DFT results

With HSE06 hybrid DFT, we obtain for Mg3RuPd2Ge3 in P-62m a K0 of 111 GPa.
With MACE-MPA-0 (machine-learned potential), we obtain for Co₅RhNi₅ in P1, #1 a K0 of 215 GPa.
Calculations on Ti₂Fe₃As₂ in R3m, #160 with DFT (PBEsol) yield a K0 of 210 GPa.
Calculations on V₆Pd₃Ni₂Ag in C2/m, #12 with MACE-MPA-0 (machine-learned potential) yield a K0 of 185 GPa.
With DFT-LDA, we obtain for Hf₂ZnIn in P4/mmm, #123 a K0 of 123 GPa.
Calculations on Li₃Hg₂In₃Se₃S₅ in P1, #1 with SevenNet-0 (machine-learned potential) yield a K0 of 34 GPa.
Calculations on Sr₃RuO₅ in Immm, #71 with SevenNet-0 (machine-learned potential) yield a K0 of 119 GPa.
With DFT (PBEsol), we obtain for SrCuIn₃ in I4mm, #107 a K0 of 54 GPa.
Calculations on TiNb₃CN₃ in R3m, #160 with PET-MAD-S 1.6 (machine-learned potential) yield a K0 of 252 GPa.
With r2SCAN meta-GGA, we obtain for AlB₂PAs₂ in Imm2, #44 a K0 of 117 GPa.
Calculations on MgGaAlSeS₂Te in P1, #1 with PET-OMat-S (machine-learned potential) yield a K0 of 35 GPa.
Calculations on CoAg₂Cu₂ in I4/mmm, #139 with MACE-MPA-0 (machine-learned potential) yield a K0 of 109 GPa.
Calculations on CaLa₂Zn₃ in P4/mmm, #123 with r2SCAN meta-GGA yield a K0 of 43 GPa.
Calculations on Pd₅Ni in C2/m, #12 with DFT (PBEsol) yield a K0 of 204 GPa.
With PET-OMAD-S (machine-learned potential), we obtain for CuSnSb₂ in I4̄2d, #122 a K0 of 52 GPa.
With SevenNet-0 (machine-learned potential), we obtain for Pd₆Pt₂In in Immm, #71 a K0 of 169 GPa.
Calculations on VCr₇Fe in Fmm2, #42 with MACE-MPA-0 (machine-learned potential) yield a K0 of 220 GPa.
Calculations on Mn₂IrPtSn₂ in P4̄m2, #115 with PET-OMat-S (machine-learned potential) yield a K0 of 109 GPa.
Calculations on Hf₂PdNiSi₂ in R3m, #160 with HISS yield a K0 of 167 GPa.
Calculations on Cd2Hg2STe3 in Cm with DFT (PBEsol) yield a K0 of 44 GPa.
With DFT (PBEsol), we obtain for double perovskite NaBa₂O₆I a K0 of 85 GPa.
Calculations on Te₃SeO₈ in C2, #5 with DFT (PBEsol) yield a K0 of 39 GPa.
Calculations on Fe₃Pt₄Cu in P4/mmm, #123 with SevenNet-l3i5 (machine-learned potential) yield a K0 of 219 GPa.
Calculations on PdV2S2Se4 in C2/m with rVV10 yield a K0 of 44 GPa.